{"compound": "OH⁻ formation from RuCl2(OH) by gas-phase DEA with loss of neutral RuCl2", "method": "r2SCAN-D4//ωB97X-D3(BJ)", "remark": "not checked against measurements; a ground state's spin is unsure", "minimum energy thermochemically required for the reaction at 0 K [eV]": 1.15}
{"compound": "the gas-phase dissociative electron attachment e⁻ + CaCl2 → CaCl + Cl⁻", "method": "PBE0-D3(BJ)//ωB97X-D3(BJ)", "remark": "not checked against measurements", "minimum energy thermochemically required for the reaction at 0 K [eV]": 1.33}
{"compound": "gas-phase dissociative ionization e⁻ + Zr(iPr)(OMe)3 → Zr(iPr)(OMe)2 + OCH3⁺ (rearranged) + 2 e⁻", "method": "r2SCAN-D4//ωB97X-D3(BJ)", "remark": "not checked against measurements", "minimum energy thermochemically required for the reaction at 0 K [eV]": 12.23}
{"compound": "gas-phase dissociative ionization e⁻ + ZrCpBr3 → ZrBr3⁺ + Cp + 2 e⁻", "method": "B2GP-PLYP-D3(BJ)//ωB97X-D3(BJ)", "remark": "not checked against measurements", "minimum energy thermochemically required for the reaction at 0 K [eV]": 12.08}
{"compound": "gas-phase ion-pair formation e⁻ + SnMe(OH)2 → SnMe(OH)⁺ + OH⁻ + e⁻", "method": "CCSD(T)//ωB97X-D3(BJ)", "remark": "not checked against measurements", "minimum energy thermochemically required for the reaction at 0 K [eV]": 8.94}
{"compound": "gas-phase dissociative ionization e⁻ + ZnEt2(OH2) → ZnEt(OH2)⁺ + C2H5 + 2 e⁻", "method": "ωB97M-V//ωB97X-D3(BJ)", "remark": "not checked against measurements", "minimum energy thermochemically required for the reaction at 0 K [eV]": 8.35}
{"compound": "gas-phase electron-impact dissociative ionization B(SiH3)2 + e⁻ → SiH3⁺ + B(SiH3) + 2e⁻", "method": "CCSD(T)//ωB97X-D3(BJ)", "remark": "not checked against measurements; a structure keeps a stray imaginary mode", "minimum energy thermochemically required for the reaction at 0 K [eV]": 11.25}
{"compound": "gas-phase dissociative ionization e⁻ + AlBr3(py) → AlBr3 + pyridine⁺ + 2 e⁻", "system": "py: pyridine", "method": "PBE0-D3(BJ)//ωB97X-D3(BJ)", "remark": "not checked against measurements", "minimum energy thermochemically required for the reaction at 0 K [eV]": 10.68}
{"compound": "reaction CClBrI(g) + e⁻ → CBrI⁺(g) + Cl⁻(g) + e⁻", "method": "CCSD(T)//ωB97X-D3(BJ)", "remark": "not checked against measurements", "minimum energy thermochemically required for the reaction at 0 K [eV]": 7.87}
{"compound": "gas-phase dissociative electron attachment e⁻ + CH2NHMe → NHMe + CH2⁻", "system": "parent molecule: methylaminomethyl radical", "method": "CCSD(T)//ωB97X-D3(BJ)", "remark": "not checked against measurements", "minimum energy thermochemically required for the reaction at 0 K [eV]": 3.55}
{"compound": "the gas-phase dissociative ionization e⁻ + CrOF4 → CrF4⁺ + O + 2 e⁻", "method": "r2SCAN-D4//ωB97X-D3(BJ)", "remark": "not checked against measurements; the double hybrid and the other functionals disagree", "minimum energy thermochemically required for the reaction at 0 K [eV]": 14.06}
{"compound": "gas-phase dissociative electron attachment e⁻ + CrMe → Cr + CH3⁻", "method": "r2SCAN-D4//ωB97X-D3(BJ)", "remark": "not checked against measurements", "minimum energy thermochemically required for the reaction at 0 K [eV]": 1.95}